Simulation summary

OH-terminated β-Ga₂O₃(010) with 5.8 terminal and 5.8 bridging hydroxyls per nm², surface Ga atom (bonded to 4 O, and to 2 O of the adsorbate; 1.9 Å below the adsorbate-free surface's top heavy atom) beside the adsorbed product of the step OH* + HCOOH → O2CH* + H2O, adsorbate coverage of 0.73 per nm² | r2SCAN ΔSCF on r2SCAN+rVV10 geometries (remark: its lab check passed, but had no case like this; its calibration, in a metal, may not carry over; the product may have lower forms) | core-level Ga 2p3/2 binding energy (from the vacuum level of the adsorbate-free surface, calibrated to one measured line) 1122.66 eV